Simulation summary

At the r2SCAN level, GaZr2N (R3m) shows a DOS(EF) of 0.37 per eV per atom.
At the r2SCAN+rVV10 level, Ca5MgCl12 (C2/m) shows a hole DOS effective mass of 2.1 m_e, an effective density of states for holes at T = 300 K of 7.5e+19 per cm³ and an energy separation between the two highest valence bands of 0.35 eV.
According to HSE06, PuCsHCl6 (P1) has a theoretical bandgap energy of 2.72 eV.
According to r2SCAN, Sc3Ir2Au (P4/mmm) has a reflectivity at 450 nm of 33 %, a reflectivity at 550 nm of 46 %, a reflectivity at 633 nm of 59 % and a reflectivity at 650 nm of 61 %.
According to r2SCAN, Ni8Fe4Y (I4/mmm) has a resistivity–mean free path product along the worst axis of 13.3 ×10⁻¹⁶ Ω m² and a charge-current spin polarization Pj of 59 %.
According to r2SCAN, Ac4AgO7 (C2/m) has a Bader partial charge averaged over Ag sites of 0.76 e, a Bader partial charge averaged over Ac sites of 2.22 e and a Bader partial charge averaged over O sites of -1.38 e.
According to r2SCAN+rVV10, C12H11N5O6S (P-1) has a theoretical smallest direct band-gap energy Eg,dir of 2.34 eV.
According to r2SCAN, Zn5PdCa2 (Cmcm) has a reflectivity at 450 nm of 70 %, a reflectivity at 550 nm of 73 %, a reflectivity at 633 nm of 74 % and a reflectivity at 650 nm of 75 %.
According to r2SCAN, Zr3S (Cmcm) has a Fermi-level DOS projected onto Zr 4d orbitals (per eV per Zr atom) of 0.59 and a Fermi-level DOS projected onto S 3p orbitals (per eV per S atom) of 0.033.
At the r2SCAN+rVV10 level, GeSi2Se6 (C2/c) shows a dE_g/dP of 24.5 meV/GPa, a theoretical dE_g/d ln V of -0.64 eV, a theoretical volume deformation potential of the minimum direct band gap of -0.64 eV and an incompressibility K of 26.3 GPa.
At the r2SCAN level, Zn2Pt8Nb (C2/m) shows a DOS(EF) of 0.73 per eV per atom.
According to r2SCAN+rVV10, Sn4GeTe5 (I4) has a hull distance of 15 meV atom⁻¹, a crystal binding energy relative to isolated atoms of 3.27 eV atom⁻¹, a theoretical density of 6.37 g/cm^3 and a formation energy per atom including spin-orbit coupling of -0.214 eV atom⁻¹.